formula  case  theory  remark  result
indium phosphide  copper incorporated on the indium sublattice, lowest formation energy configuration for each q  DFT-HSE06  -  isotropic principal value of the elastic dipole (positive if it expands the crystal) (charge -2, Fermi level at the valence band top) -6.8 eV
amorphous InGaZnO_x (In/Ga/Zn molar ratio 4/1/1)  In atom (bonded to 6 O; 2.57 Å from the defect) at interstitial H (charge +1; as a hydroxyl; nearest metals Ga at 2.4 Å, In at 2.6 Å, In at 2.6 Å, In at 2.9 Å and Ga at 3.2 Å)  LAK on r2SCAN geometries  such values missed their lab check, which had only other elements; a learned potential made the glass  quadrupole coupling C_Q of ¹¹⁵In 214 MHz